Calculated properties

gaseous CrO(OEt)2, name: diethoxooxochromium
functional: ωB97M-V//ωB97X-D3(BJ)
remark: not checked against measurements
adiabatic electron affinity: 1.77 eV

gaseous RhCp(CO)(NCMe), name: (acetonitrile)(carbonyl)(cyclopentadienyl)rhodium
functional: PBE0-D3(BJ)//ωB97X-D3(BJ)
remark: not checked against measurements; the ion may have a lower form
AEA (anion rearranges): 0.67 eV

gaseous La(OH)(OEt), name: ethoxo(hydroxo)lanthanum
functional: ωB97M-V//ωB97X-D3(BJ)
remark: not checked against measurements
adiabatic electron affinity: 0.59 eV

gaseous ZnEt(iPr), name: ethyl(isopropyl)zinc
functional: CCSD(T)//ωB97X-D3(BJ)
remark: not checked against measurements; more diffuse functions might bind the anion more; the ion is at best metastable
adiabatic electron affinity: -0.38 eV
vertical electron detachment energy of the anion: 0.18 eV

gaseous MgCp(NHtBu), name: (tert-butylamido)(cyclopentadienyl)magnesium
functional: ωB97M-V//ωB97X-D3(BJ)
remark: not checked against measurements; the ion is at best metastable
adiabatic electron affinity: -0.15 eV
vertical electron detachment energy of the anion: 0.43 eV

gaseous Nb(iPr)Cl3, name: trichloro(isopropyl)niobium
functional: ωB97M-V//ωB97X-D3(BJ)
remark: not checked against measurements
adiabatic electron affinity: 2.10 eV